Crystal & Space group & System & Method & Remark & Surface energy [J/m²] \\
\hline
chalcopyrite CuGaS$_2$ & - & (110)-oriented surface & r2SCAN & - & 0.54 \\
LiMgSn$_2$Ta$_3$WO$_{16}$ & P$\bar{4}$2$_1$m & (001)-oriented surface & r2SCAN & - & 0.31 \\
(C$_3$AsN$_3$F$_8$)$_3$(C$_3$AsN$_3$IF$_7$) & P1 & (102)-oriented surface & r²SCAN+rVV10 & - & 0.11 \\
Hf$_2$GeSi$_3$ & Amm2 & (100)-oriented surface & r2SCAN & - & 1.43 \\
TaW$_4$ & I4/mmm & (107)-oriented surface & r2SCAN & - & 3.74 \\
ZrSi2 & Cmcm & (111) surface & r2SCAN & - & 1.54 \\
Ta$_7$WSi$_{16}$ & F222 & (102)-oriented surface & r2SCAN & - & 2.11 \\
BeZnSi$_2$As$_4$ & I$\bar{4}$ & (211)-oriented surface & r2SCAN & - & 0.97 \\
La2Sn2O7 & Fd-3m & (111) surface & r2SCAN & may be polar & 1.50 \\
CaCu$_3$Ga & I4mm & (112)-oriented surface & PBEsol & - & 1.02 \\
TbYSb$_2$ & P4/mmm & (001)-oriented surface & r2SCAN & - & 0.61 \\
CuScS$_2$ & P3m1 & (01$\bar{1}$3)-oriented surface & r2SCAN & - & 0.60 \\
NiPt$_3$Al$_6$ & P$\bar{3}$m1 & (0001)-oriented surface, no spin & r2SCAN & - & 1.64 \\
La$_3$Mg$_3$Ni$_2$Zn & P$\bar{6}$2m & (10$\bar{1}$0)-oriented surface, no spin & r2SCAN & - & 0.91 \\
orthorhombic PdSi & - & (011)-oriented surface & r2SCAN & - & 1.18 \\
Rh$_8$CdZn$_7$Sb$_8$ & Immm & (011)-oriented surface & r²SCAN+rVV10 & - & 1.16 \\